Relaxed structures from a DFT study of these cases:
- MoF6 adsorbed on hydroxylated wurtzite ZnO(0001), with 5.6 bridging OH per nm²
- the reaction MoF6 → MoF5* + F* on hydroxylated wurtzite ZnO(0001), with 5.6 bridging OH per nm²
- the reaction O-H* + MoF6 → O-MoF5* + HF (with that O pulled off the surface in the product's settled form) on hydroxylated wurtzite ZnO(0001), with 5.6 bridging OH per nm²

They can include metastable forms and reference structures, such as a clean host or a free molecule. Learned potentials proposed many of the starting structures, and made any amorphous part.

A slab (H12O54Zn48), relaxed in r2SCAN+rVV10 with the first 54 atoms held:
114
Lattice="11.174 0 0 -5.587 9.677 0 0 0 30" pbc="T T F"
H 0.863 1.576 6
H 6.45 1.576 6
H 0.863 4.802 6
H 6.45 4.802 6
H 0.863 8.027 6
H 6.45 8.027 6
O 0.86 1.577 6.964
O 6.447 1.577 6.964
O 3.672 3.197 6.997
O 9.259 3.197 6.997
O 0.86 4.803 6.964
O 6.447 4.803 6.964
O -1.915 6.423 6.997
O 3.672 6.423 6.997
O 0.86 8.028 6.964
O 6.447 8.029 6.964
O -1.915 9.648 6.997
O 3.672 9.648 6.997
Zn 4.475 1.585 7.592
Zn 10.062 1.585 7.592
Zn 1.898 3.19 7.626
Zn 7.486 3.19 7.626
Zn -1.112 4.81 7.592
Zn 4.475 4.81 7.592
Zn -3.688 6.416 7.626
Zn 1.898 6.416 7.626
Zn -1.112 8.036 7.592
Zn 4.475 8.036 7.592
Zn -3.688 9.642 7.626
Zn 1.898 9.642 7.626
O 4.606 1.587 9.586
O 10.193 1.587 9.586
O 1.752 3.179 9.559
O 7.339 3.179 9.559
O -0.981 4.812 9.586
O 4.606 4.812 9.586
O 1.752 6.405 9.559
O 7.339 6.405 9.559
O -0.981 8.038 9.586
O 4.606 8.038 9.586
O -3.836 9.63 9.559
O 1.752 9.63 9.559
Zn 3.638 3.2 10.166
Zn 9.225 3.2 10.166
Zn -1.949 6.425 10.166
Zn 3.638 6.425 10.166
Zn -1.949 9.651 10.166
Zn 3.638 9.651 10.166
Zn 0.864 1.565 10.272
Zn 6.451 1.565 10.272
Zn 0.864 4.791 10.272
Zn 6.451 4.79 10.272
Zn 0.864 8.016 10.272
Zn 6.451 8.016 10.272
O 9.198 3.169 12.144
O 3.59 6.421 12.113
O -1.962 6.459 12.15
O 3.592 9.657 12.121
O 0.835 1.553 12.241
O 6.47 1.641 12.21
O 3.596 3.221 12.152
O 0.885 4.742 12.215
O 6.421 4.826 12.225
O 0.922 8.028 12.238
O 6.436 8 12.181
O -1.929 9.602 12.181
Zn 4.575 1.615 12.66
Zn -1.027 4.803 12.654
Zn 4.528 8.032 12.741
Zn 10.101 1.543 12.835
Zn 4.528 4.86 12.821
Zn -0.931 7.989 12.8
Zn -3.829 9.59 12.806
Zn 7.384 0.019 12.916
Zn 1.789 3.135 12.926
Zn 7.384 3.257 12.909
Zn 1.806 6.365 12.92
Zn 7.358 6.426 12.901
O 4.528 1.592 14.624
O -1.052 4.847 14.581
O 4.594 8.065 14.624
O 7.28 0.221 14.847
O 10.052 1.527 14.803
O 4.427 4.909 14.759
O 7.414 6.471 14.849
O -3.732 9.517 14.776
O 7.408 3.406 14.902
O 1.702 6.202 14.853
O -0.796 8.025 14.883
Zn -1.861 9.598 14.94
O 1.784 2.985 14.975
Zn -1.864 3.232 15.324
Zn 0.74 4.622 15.345
Zn -1.899 6.443 15.272
Zn 0.739 1.344 15.416
Zn 6.351 1.809 15.383
Zn 3.714 3.221 15.357
Zn 1.133 8.051 15.511
Zn 6.254 4.933 15.57
Zn 3.62 6.615 15.642
Zn 6.295 7.995 15.576
Zn 3.618 9.488 15.642
O 5.322 3.051 16.684
O 2.673 8.059 16.653
O 5.523 6.413 16.765
O -5.549 9.675 16.753
O -0.522 3.824 16.865
H -1.115 5.183 17.295
O -1.544 6.113 17.303
H 5.289 2.984 17.642
H -0.239 3.224 17.562
H 5.489 6.436 17.724
H -0.89 6.711 17.679
H -5.551 9.662 17.713

A slab (H12O54Zn48), relaxed in r2SCAN+rVV10 with the first 54 atoms held:
114
Lattice="11.174 0 0 -5.587 9.677 0 0 0 30" pbc="T T F"
H 0.863 1.576 6
H 6.45 1.576 6
H 0.863 4.802 6
H 6.45 4.801 6
H 0.863 8.027 6
H 6.45 8.027 6
O 0.86 1.577 6.964
O 6.447 1.577 6.964
O 3.672 3.197 6.997
O 9.259 3.197 6.997
O 0.86 4.803 6.964
O 6.447 4.803 6.964
O -1.915 6.423 6.997
O 3.672 6.423 6.997
O 0.86 8.028 6.964
O 6.447 8.029 6.964
O -1.915 9.648 6.997
O 3.672 9.649 6.997
Zn 4.475 1.585 7.592
Zn 10.062 1.585 7.592
Zn 1.898 3.19 7.625
Zn 7.486 3.19 7.625
Zn -1.112 4.81 7.592
Zn 4.475 4.81 7.592
Zn -3.689 6.416 7.625
Zn 1.899 6.416 7.625
Zn -1.112 8.036 7.592
Zn 4.475 8.036 7.592
Zn -3.689 9.642 7.625
Zn 1.898 9.642 7.625
O 4.606 1.587 9.586
O 10.193 1.587 9.586
O 1.751 3.179 9.559
O 7.339 3.179 9.559
O -0.981 4.812 9.586
O 4.606 4.812 9.586
O 1.752 6.405 9.559
O 7.339 6.405 9.559
O -0.981 8.038 9.586
O 4.606 8.038 9.586
O -3.836 9.63 9.559
O 1.751 9.63 9.559
Zn 3.638 3.2 10.166
Zn 9.225 3.2 10.166
Zn -1.949 6.425 10.166
Zn 3.638 6.425 10.166
Zn -1.949 9.651 10.166
Zn 3.638 9.651 10.166
Zn 0.864 1.565 10.272
Zn 6.451 1.565 10.272
Zn 0.864 4.791 10.272
Zn 6.451 4.79 10.272
Zn 0.864 8.016 10.272
Zn 6.451 8.016 10.272
O 3.58 3.194 12.127
O 9.168 3.194 12.126
O -2.006 6.42 12.127
O 3.581 6.42 12.127
O -2.006 9.645 12.127
O 3.582 9.645 12.126
O 0.888 1.574 12.23
O 6.473 1.574 12.23
O 0.887 4.8 12.23
O 6.474 4.8 12.23
O 0.886 8.025 12.23
O 6.474 8.025 12.23
Zn 4.556 1.582 12.677
Zn 10.144 1.582 12.675
Zn -1.031 4.807 12.675
Zn 4.556 4.807 12.676
Zn -1.031 8.032 12.676
Zn 4.557 8.033 12.676
Zn 1.779 3.188 12.96
Zn 7.367 3.187 12.958
Zn 1.78 6.413 12.958
Zn 7.366 6.412 12.958
Zn -3.807 9.638 12.958
Zn 1.78 9.638 12.956
O 4.532 1.584 14.603
O 10.121 1.584 14.601
O -1.055 4.807 14.6
O 4.532 4.81 14.602
O -1.054 8.033 14.603
O 4.534 8.036 14.601
O 1.795 3.189 14.969
O 7.383 3.186 14.966
O 1.797 6.415 14.965
O 7.383 6.411 14.967
O -3.79 9.638 14.967
O 1.797 9.639 14.964
Zn 3.713 3.197 15.308
Zn 9.3 3.195 15.308
Zn -1.874 6.419 15.305
Zn 3.714 6.423 15.306
Zn -1.873 9.647 15.307
Zn 3.714 9.648 15.305
Zn 0.674 1.577 15.568
Zn 6.262 1.576 15.565
Zn 0.672 4.805 15.569
Zn 6.26 4.801 15.567
Zn 0.676 8.029 15.564
Zn 6.262 8.028 15.567
O -0.316 3.201 16.699
O 5.275 3.204 16.698
O -0.311 6.421 16.696
O 5.275 6.43 16.698
O -0.308 9.652 16.696
O 5.276 9.655 16.697
H -0.45 3.214 17.65
H 5.144 3.223 17.649
H -0.44 6.432 17.648
H 5.142 6.447 17.649
H -0.438 9.666 17.647
H 5.144 9.671 17.648

A slab (F5H11MoO54Zn48), relaxed in r2SCAN+rVV10 with the first 54 atoms held:
119
Lattice="11.174 0 0 -5.587 9.677 0 0 0 30" pbc="T T F"
H 0.863 1.576 6
H 6.45 1.576 6
H 0.863 4.802 6
H 6.45 4.801 6
H 0.863 8.027 6
H 6.45 8.027 6
O 0.86 1.577 6.964
O 6.447 1.577 6.964
O 3.672 3.197 6.997
O 9.259 3.197 6.997
O 0.86 4.803 6.964
O 6.447 4.803 6.964
O -1.915 6.423 6.997
O 3.672 6.423 6.997
O 0.86 8.028 6.964
O 6.447 8.029 6.964
O -1.915 9.648 6.997
O 3.672 9.649 6.997
Zn 4.475 1.585 7.592
Zn 10.062 1.585 7.592
Zn 1.898 3.19 7.625
Zn 7.486 3.19 7.625
Zn -1.112 4.81 7.592
Zn 4.475 4.81 7.592
Zn -3.689 6.416 7.625
Zn 1.899 6.416 7.625
Zn -1.112 8.036 7.592
Zn 4.475 8.036 7.592
Zn -3.689 9.642 7.625
Zn 1.898 9.642 7.625
O 4.606 1.587 9.586
O 10.193 1.587 9.586
O 1.751 3.179 9.559
O 7.339 3.179 9.559
O -0.981 4.812 9.586
O 4.606 4.812 9.586
O 1.752 6.405 9.559
O 7.339 6.405 9.559
O -0.981 8.038 9.586
O 4.606 8.038 9.586
O -3.836 9.63 9.559
O 1.751 9.63 9.559
Zn 3.638 3.2 10.166
Zn 9.225 3.2 10.166
Zn -1.949 6.425 10.166
Zn 3.638 6.425 10.166
Zn -1.949 9.651 10.166
Zn 3.638 9.651 10.166
Zn 0.864 1.565 10.272
Zn 6.451 1.565 10.272
Zn 0.864 4.791 10.272
Zn 6.451 4.79 10.272
Zn 0.864 8.016 10.272
Zn 6.451 8.016 10.272
O 3.63 3.156 12.113
O 9.228 3.207 12.127
O 3.594 6.377 12.148
O -1.991 9.637 12.133
O 3.608 9.662 12.142
O 0.875 1.56 12.188
O 6.492 1.6 12.232
O 0.89 4.801 12.218
O 6.437 4.8 12.221
O -2.001 6.466 12.157
O 6.419 7.998 12.198
O 0.875 8.039 12.292
Zn 4.57 1.56 12.739
Zn -1.022 4.839 12.677
Zn 4.532 8.018 12.716
Zn 10.178 1.591 12.76
Zn 4.542 4.755 12.783
Zn -1.05 8.069 12.802
Zn 7.402 0.006 12.924
Zn 1.814 3.148 12.869
Zn 7.416 3.233 12.893
Zn 1.796 6.389 12.927
Zn 7.325 6.414 12.918
Zn -3.839 9.614 12.88
O -0.998 4.947 14.614
O 4.409 7.99 14.639
O 4.657 1.45 14.662
O 10.214 1.625 14.687
O 4.472 4.652 14.719
O 1.828 3.138 14.79
O -1.046 8.112 14.809
O -3.92 9.508 14.796
O 7.529 3.309 14.867
O 7.292 6.396 14.901
O 7.419 0.058 14.993
O 1.757 6.374 15.003
Zn -2.002 6.465 15.22
Zn -1.752 3.269 15.334
Zn 0.839 8.079 15.267
Zn 9.379 0.014 15.359
Zn 3.49 0.057 15.411
Zn 6.433 1.756 15.391
Zn 0.79 4.655 15.369
Zn 3.716 6.326 15.355
Zn 3.695 2.989 15.53
Zn 6.26 4.786 15.606
Zn 6.2 8.004 15.578
Zn 0.858 1.531 15.712
O 2.761 1.551 16.707
O 5.581 3.096 16.71
O -0.199 3.378 16.684
O 5.281 6.384 16.709
O 5.313 9.616 16.726
O -1.423 6.278 17.265
F 0.323 8.178 17.341
F -2.459 8.526 17.349
H 2.916 1.364 17.638
H -0.318 3.589 17.614
H 5.582 2.989 17.666
H 5.18 6.398 17.665
H 5.199 9.564 17.678
Mo -1.182 7.54 18.405
F -0.987 9.263 19.175
F 0.059 6.753 19.515
F -2.506 7.106 19.604

A slab (F5H11MoO54Zn48), relaxed in r2SCAN+rVV10 with the first 54 atoms held:
119
Lattice="11.174 0 0 -5.587 9.677 0 0 0 30" pbc="T T F"
H 0.863 1.576 6
H 6.45 1.576 6
H 0.863 4.802 6
H 6.45 4.802 6
H 0.863 8.027 6
H 6.45 8.027 6
O 0.86 1.577 6.964
O 6.447 1.577 6.964
O 3.672 3.197 6.997
O 9.259 3.197 6.997
O 0.86 4.803 6.964
O 6.447 4.803 6.964
O -1.915 6.423 6.997
O 3.672 6.423 6.997
O 0.86 8.028 6.964
O 6.447 8.029 6.964
O -1.915 9.648 6.997
O 3.672 9.648 6.997
Zn 4.475 1.585 7.592
Zn 10.062 1.585 7.592
Zn 1.898 3.19 7.625
Zn 7.486 3.19 7.625
Zn -1.112 4.81 7.592
Zn 4.475 4.81 7.592
Zn -3.688 6.416 7.625
Zn 1.898 6.416 7.625
Zn -1.112 8.036 7.592
Zn 4.475 8.036 7.592
Zn -3.688 9.642 7.625
Zn 1.898 9.642 7.625
O 4.606 1.587 9.586
O 10.193 1.587 9.586
O 1.752 3.179 9.559
O 7.339 3.179 9.559
O -0.981 4.812 9.586
O 4.606 4.812 9.586
O 1.752 6.405 9.559
O 7.339 6.405 9.559
O -0.981 8.038 9.586
O 4.606 8.038 9.586
O -3.836 9.63 9.559
O 1.752 9.63 9.559
Zn 3.638 3.2 10.166
Zn 9.225 3.2 10.166
Zn -1.949 6.425 10.166
Zn 3.638 6.425 10.166
Zn -1.949 9.651 10.166
Zn 3.638 9.651 10.166
Zn 0.864 1.565 10.272
Zn 6.451 1.565 10.272
Zn 0.864 4.791 10.272
Zn 6.451 4.79 10.272
Zn 0.864 8.016 10.272
Zn 6.451 8.016 10.272
O 3.624 3.157 12.112
O 9.231 3.21 12.128
O 3.599 6.377 12.141
O -1.987 9.637 12.136
O 3.603 9.669 12.144
O 0.875 1.552 12.193
O 6.495 1.597 12.233
O 0.887 4.794 12.214
O 6.437 4.791 12.218
O -1.998 6.474 12.164
O 6.414 8.004 12.197
O 0.877 8.037 12.283
Zn 4.573 1.565 12.731
Zn -1.02 4.842 12.684
Zn 4.523 8.022 12.709
Zn 10.176 1.594 12.766
Zn 4.54 4.754 12.778
Zn -1.034 8.077 12.81
Zn 1.809 3.146 12.872
Zn 7.421 3.228 12.896
Zn 1.796 6.385 12.917
Zn 7.315 6.413 12.897
Zn -3.833 9.611 12.885
Zn 1.809 9.674 12.937
O -1.001 4.968 14.624
O 4.398 7.999 14.632
O 4.661 1.469 14.655
O 10.217 1.636 14.697
O 4.473 4.649 14.712
O 1.819 3.127 14.797
O -1.031 8.129 14.83
O -3.897 9.485 14.809
O 7.538 3.308 14.87
O 7.271 6.394 14.881
O 7.411 0.051 15.003
O 1.773 6.349 14.953
Zn -2.02 6.498 15.142
Zn 3.71 6.324 15.344
Zn 0.858 8.048 15.341
Zn 9.37 0.023 15.357
Zn 3.521 0.064 15.408
Zn 6.439 1.755 15.385
Zn -1.744 3.287 15.352
Zn 0.795 4.664 15.381
Zn 3.688 2.991 15.52
Zn 6.26 4.781 15.597
Zn 6.181 7.995 15.557
Zn 0.861 1.518 15.702
O 2.758 1.514 16.702
O 5.574 3.096 16.709
O -0.203 3.422 16.701
O 5.274 6.386 16.698
O 5.316 9.618 16.721
F -1.651 6.302 17.25
F 0.622 7.713 17.315
H 2.896 1.365 17.641
H -0.319 3.701 17.615
H 5.598 3.017 17.666
H 5.154 6.411 17.652
H 5.188 9.58 17.672
F -1.66 8.818 17.76
Mo -0.886 7.361 18.675
F 0.112 5.851 19.071
O -2.15 7.111 19.733
F 0.117 8.473 19.743

A slab (F6H12MoO54Zn48), relaxed in r2SCAN+rVV10 with the first 54 atoms held:
121
Lattice="11.174 0 0 -5.587 9.677 0 0 0 30" pbc="T T F"
H 0.863 1.576 6
H 6.45 1.576 6
H 0.863 4.802 6
H 6.45 4.802 6
H 0.863 8.027 6
H 6.45 8.027 6
O 0.86 1.577 6.964
O 6.447 1.577 6.964
O 3.672 3.197 6.997
O 9.259 3.197 6.997
O 0.86 4.803 6.964
O 6.447 4.803 6.964
O -1.915 6.423 6.997
O 3.672 6.423 6.997
O 0.86 8.028 6.964
O 6.447 8.029 6.964
O -1.915 9.648 6.997
O 3.672 9.648 6.997
Zn 4.475 1.585 7.592
Zn 10.062 1.585 7.592
Zn 1.898 3.19 7.626
Zn 7.486 3.19 7.626
Zn -1.112 4.81 7.592
Zn 4.475 4.81 7.592
Zn -3.688 6.416 7.626
Zn 1.898 6.416 7.626
Zn -1.112 8.036 7.592
Zn 4.475 8.036 7.592
Zn -3.688 9.642 7.626
Zn 1.898 9.642 7.626
O 4.606 1.587 9.586
O 10.193 1.587 9.586
O 1.752 3.179 9.559
O 7.339 3.179 9.559
O -0.981 4.812 9.586
O 4.606 4.812 9.586
O 1.752 6.405 9.559
O 7.339 6.405 9.559
O -0.981 8.038 9.586
O 4.606 8.038 9.586
O -3.836 9.63 9.559
O 1.752 9.63 9.559
Zn 3.638 3.2 10.166
Zn 9.225 3.2 10.166
Zn -1.949 6.425 10.166
Zn 3.638 6.425 10.166
Zn -1.949 9.651 10.166
Zn 3.638 9.651 10.166
Zn 0.864 1.565 10.272
Zn 6.451 1.565 10.272
Zn 0.864 4.791 10.272
Zn 6.451 4.79 10.272
Zn 0.864 8.016 10.272
Zn 6.451 8.016 10.272
O 9.202 0.003 12.12
O 3.59 3.18 12.13
O 9.181 3.214 12.129
O 3.592 6.423 12.128
O -2.01 6.452 12.136
O -1.96 9.624 12.147
O 0.878 1.546 12.242
O 6.478 1.617 12.211
O 0.886 4.76 12.236
O 6.455 4.794 12.214
O 0.891 8.01 12.243
O 6.433 8.02 12.214
Zn 4.581 1.585 12.706
Zn 10.135 1.614 12.736
Zn -1.043 4.831 12.682
Zn 4.554 4.802 12.704
Zn 4.531 8.049 12.723
Zn -1.009 8.015 12.764
Zn 7.383 0 12.874
Zn 1.801 3.145 12.937
Zn 1.794 6.375 12.917
Zn 7.331 6.408 12.924
Zn -3.788 9.592 12.896
Zn 7.38 3.216 12.973
O 4.587 1.572 14.632
O 4.478 4.803 14.62
O -1.035 4.937 14.602
O 4.434 8.095 14.646
O 10.133 1.705 14.683
O -0.948 8 14.747
O 7.389 0.049 14.828
O 7.426 3.301 14.949
O 1.773 6.303 14.945
O 7.279 6.437 14.89
O -3.739 9.526 14.896
O 1.802 3.057 14.983
Zn -2.013 6.465 15.311
Zn 0.913 8.058 15.339
Zn -1.836 9.645 15.266
Zn 9.257 0.074 15.389
Zn 0.753 1.41 15.411
Zn 3.737 3.167 15.38
Zn -1.861 3.33 15.402
Zn 0.732 4.678 15.417
Zn 3.699 6.428 15.355
Zn 6.352 1.704 15.614
Zn 6.222 4.836 15.622
Zn 6.197 8.01 15.588
O 10.916 0.061 16.662
O 5.266 3.267 16.693
O 5.25 6.465 16.699
F 5.102 0.2 16.843
O -0.51 3.895 16.874
F 7.272 1.079 17.329
O -1.755 6.224 17.303
O 1.332 8.137 17.301
H -1.225 5.397 17.42
H 10.794 0.09 17.617
H 5.253 3.039 17.63
H -0.248 3.324 17.603
H 5.124 6.467 17.652
H -1.387 6.952 17.851
Mo 0.792 9.292 18.479
F -0.928 8.378 18.608
F 8.048 0.023 19.222
F 5.494 1.134 19.151
F 0.871 8.288 20.04
